DFT results

Within transition-state theory on rev-vdW-DF2//r2SCAN+rVV10, the reaction MoCl5 → MoCl4* + Cl* on amorphous SiO2 with 4.1 OH per nm² (1.45 nm² cell, gas at 10 Pa) (remark: this method missed its lab check on sticking probabilities; one patch of a glass that a learned potential made; the slab has a lower form; with estimated vibrations) is found to have a log10 of the net turnover frequency in s⁻¹ at 150 °C, neglecting competing reactions of -25.5, a log10 of the net turnover frequency in s⁻¹ at 250 °C, neglecting competing reactions of -20.8, a log10 of the net turnover frequency in s⁻¹ at 350 °C, neglecting competing reactions of -17.5 and a log10 of the net turnover frequency in s⁻¹ at 450 °C, neglecting competing reactions of -15.2.
The reaction RuCp2 → C10H9Ru* + H* (by C-H scission; RuCp2 = bis(cyclopentadienyl)ruthenium) at a full inhibitor layer of trimethoxy(propyl)silane (bound by Si(nPr)(OMe)3 → SiC6H15O3* + ½ H2; 1.9 per nm²) on bare Ru(0001) (1.57 nm² cell, gas at 10 Pa) was studied in transition-state theory on r2SCAN+rVV10 (remark: not checked against measurements; assumes that the H is carried off; the inhibitors move aside, over an unknown barrier; with estimated vibrations), where its log10 of the net turnover frequency in s⁻¹ at 150 °C, neglecting competing reactions equals -1.6, its log10 of the net turnover frequency in s⁻¹ at 250 °C, neglecting competing reactions equals -1.4 and its log10 of the net turnover frequency in s⁻¹ at 350 °C, neglecting competing reactions equals -1.2.